Simulation summary

[r2SCAN+rVV10] amorphous SiO2 with 4.1 OH per nm², etch step (*O)SiF3 + PF3(g) → *OPF2 + SiF4(g) (PF3 breaking the last Si-O back bond; once the site has reacted with 2 HF), at the Si that starts bonded to F at 1.56, F at 1.57, F at 1.57 and O at 1.60 Å, whose 1.60 Å bond breaks, 1.45 nm² cell (remark: this method missed its lab check on barriers; a higher saddle may lie on the way; one patch of a glass that a learned potential made; one site of one small amorphous model; the surface is metastable, as it has a lower form): E(TS) − E(adsorbed reactants) = 1.77 eV, ΔETS vs. isolated reactants = 1.38 eV, reverse barrier height measured from the adsorbed product state = 1.30 eV, effective barrier (largest energy rise from an earlier to a later state along the pathway, including desorption) = 1.77 eV